Computed values

| crystal | symmetry | case | functional | remark | result | experiment |
|---|---|---|---|---|---|---|
| NiHfSi2(100) surface | Pmn2_1 | 5.7 Å thick film | vdW-DF | - | work function 4.1 eV | - |
| Li8HfO6 | R-3 | N substituting for O, 8.33% N | PBE | - | net spin moment of the cell 0.999 μB; largest spin moment on one atom 0.504 μB | - |
| InLuO3(100) surface | C2/m | 11.7 Å thick film | PBE+D4 | doubtful: it includes the strain energy of another functional's geometry | surface energy 1.1 J/m² | - |
| Ti2Sc2O7 | C2/m | - | LDA | - | density 3.549 g/cm³; mean distance to the nearest neighbour 1.859 Å; lattice constant a 6.296 Å; lattice constant b 8.772 Å; lattice constant c 5.121 Å; β of the conventional cell 100.0 ° | - |
| Be2Cd2S3Te(11-20) surface | P3m1 | 3.9 Å thick film | PBE | - | mean distance to the nearest neighbour 2.230 Å; distance between the film's outermost nuclei 3.466 Å; shortest distance between two atoms 2.014 Å | - |
| matlockite (PbFCl) | - | (100) facet, 6.1 Å thick film | PBEsol | - | electron affinity 3.0 eV | - |
| ordered Zr0.5Ti0.5Si(100) surface | P2_1/m | 5.1 Å thick film | LDA | doubtful: it includes the strain energy of another functional's geometry | surface energy 2.1 J/m² | - |
| face-centered cubic Mg(001) surface | - | 15.8 Å thick film | PBEsol | - | work function 3.7 eV | Mg (phase not stated): work function 3.66 eV (polycrystal or average over low-index faces) |